Simulation summary

formula, space group, case, observed, theory, remark, result
NbK6SbSe8, No. 146, -, -, r2SCAN+rVV10, doubtful: it includes the strain energy of another functional's geometry, ΔE_mix vs. R3c K3SbSe4 and R3c K3NbSe4 -3.470 meV/atom
α-quartz GeO2, P3121, "neutral Ge vacancy, 27-atom cell", "undoped GeO2 (hexagonal, quartz type, P3121): band gap 6.6 eV", revPBE, -, theoretical widest DOS gap near the Fermi level EF 1.693 eV; theoretical HOMO-LUMO energy gap ΔEHL 0.489 eV
Co2Fe3, No. 69, "(010)-oriented surface, 5.9-Å-thick slab", -, PET-OMat-S (machine-learned potential), -, specific surface energy 2.38 J m-2
Pd2Rh, No. 164, -, -, PBE, -, volume per atom 14.9 Å³/atom
Sn2KAsBr2, No. 187, "(11-20)-oriented surface, 8.3-Å-thick slab", -, HSE06, -, theoretical Eg^dir 1.101 eV
SnSSe, P3m1, "sheet, 2 layers", -, PBE+D3(BJ), -, cleavage energy Ecl 0.35 J m-2
Ni2Si, No. 62, "(100)-oriented surface, 7.4-Å-thick slab", Ni2Si (Pnma): work function 4.9 eV, PBEsol, -, work function φ 4.75 eV
InCu2La, -, "(110)-oriented film, ca. 7 Å thick, outermost indium exchanged for palladium", -, PBEsol, -, work function φ 3.17 eV
Nb2Ta3Ti2C7, No. 160, "B replacing C (site 3 of 7), dopant: B, 14.3%", -, PBEsol, -, length of lattice vector a 3.130 Å; unit-cell edge length c 53.67 Å; average distance from the dopant site to its 6 nearest neighbors 2.243 Å; relative change in volume per atom 1.359 %
Mg7ZnS8, Cmmm, "Ag substituting for Mg (site 1 of 4), 1 in 21", -, LDA, -, theoretical widest DOS gap near the Fermi level EF 0.989 eV; theoretical HOMO-LUMO energy gap ΔEHL 0.044 eV
LiInSe2, Pna21, "(010) surface, 8.6 Å film", bulk LiInSe2 (Pna21): band gap 2.86 eV, PBE0@PBE, -, theoretical band gap Eg 3.43 eV
EuMg, No. 221, "(110)-oriented surface, 11.3-Å-thick slab", -, PBE, -, largest local spin magnetic moment μ_spin 6.684 μB
SiH, No. 164, "nanosheet, 1 ML", -, r2SCAN+rVV10, -, theoretical Eg^dir 2.714 eV
Mg2PCl, No. 187, "(11-20)-oriented surface, 11.2-Å-thick slab", -, PBEsol, -, electron affinity (EA) 3.47 eV
1T'-MoTe2, -, -, -, PBE+D3(BJ), -, average layer spacing d_avg 6.621 Å
C, No. 141, "neutral H in an interstitial position, -1% biaxial strain in the (001) plane, 32-atom supercell", "undoped C (diamond, Fd-3m): band gap 5.5 eV (298 K)", PBE, -, theoretical widest DOS gap near the Fermi level EF 1.873 eV; theoretical HOMO-LUMO energy gap ΔEHL 0.000 eV
HfSnSe4, P-3m1, "neutral H interstitial, 24-atom cell, from the pure elements", -, PBE+D3(BJ), -, formation enthalpy 0.63 eV
BiCa4SbO, No. 63, -, -, PBE0@PBE, -, theoretical band gap Eg 2.31 eV
ordered GaSe0.75S0.25, No. 156, "Zn replacing Ga (site 3 of 4), 1-in-16 replacement", -, PBE+D3(BJ), "doubtful: the moment doesn't fit the electron count, so bands are partly filled on this k-mesh", M_tot per cell 0.555 μB; largest local spin magnetic moment μ_spin 0.024 μB
BaTe2O6, No. 63, -, -, MACE-MPA-0 (machine-learned potential), -, volume per atom 15.7 Å³/atom
Al2CO, No. 187, "Sn replacing Al (next to 3 C and 2 O), 1-in-16 replacement", -, PBEsol, -, theoretical widest DOS gap near the Fermi level EF 1.240 eV; theoretical HOMO-LUMO energy gap ΔEHL 0.000 eV
Zn2Cd3SSe2Te2, Cm, -, -, PBE, -, crystallographic density Dx 5.300 g/cm^3; mean distance to the closest neighbouring atom 2.568 Å; length of lattice vector a 14.21 Å; b-axis lattice constant 4.320 Å; unit-cell edge length c 10.66 Å; cell angle beta (conventional cell) 119.0 degrees
ZnTe, No. 119, "neutral Zn vacancy, (001) biaxial strain ε = -1.2%, 32-atom cell, Zn-rich limit", -, PBE, -, formation enthalpy 2.26 eV
gamma-Ge3N4, -, "neutral Ge vacancy (4-fold site), supercell of 28 atoms", -, HSE06@PBE, -, theoretical widest DOS gap near the Fermi level EF 1.440 eV; theoretical HOMO-LUMO energy gap ΔEHL 1.155 eV